When HfTiCu (P4/mmm) is calculated with PBEsol, the compression modulus is 132 GPa. When ZnAgSr (Imm2, No. 44) is calculated with PET-OMAD-S (machine-learned potential), the compression modulus is 42 GPa. When CuAu-ordered copper indium sulfide is calculated with PBEsol, the compression modulus is 76 GPa. As measured, CuInS2 (chalcopyrite, I-42d) has a bulk modulus of 71.1 GPa. We ran SevenNet-l3i5 (machine-learned potential) on Ag4SiGeSeS5 (Cm) and found that its compression modulus is 49 GPa. We ran PET-MAD-S 1.6 (machine-learned potential) on AlY2ScN4 (R-3m, No. 166) and found that its compression modulus is 175 GPa. When aluminum vanadate (Cmcm, No. 63) is calculated with r2SCAN, the compression modulus is 121 GPa. We ran SevenNet-0 (machine-learned potential) on AuBa2 (Fm-3m, No. 225) and found that its compression modulus is 15 GPa. When CuGe2P3 (Imm2, No. 44) is calculated with r2SCAN, the compression modulus is 91 GPa. In experiments on CuGe2P3 (E1, F-43m), the bulk modulus is 86.7 GPa.